{"formula": "clean (110) surface of RuAl", "case": "surface Ru atom (bonded to 6 Al and 4 Ru, and to C and O of the adsorbate; 0.1 Å above the adsorbate-free surface's top heavy atom) beside intact adsorbed HCHO, at a coverage of 1.00/nm²", "xc": "r²SCAN+rVV10", "Ru-Al bond length (min) [Å]": 2.54, "max. Ru-Al bond distance [Å]": 2.72, "d_min(Ru–Ru) [Å]": 2.85, "longest Ru–Ru bond [Å]": 3.05, "length of the Ru-C bond to the adsorbed species [Å]": 2.14, "length of the Ru-O bond to the adsorbed species [Å]": 2.24}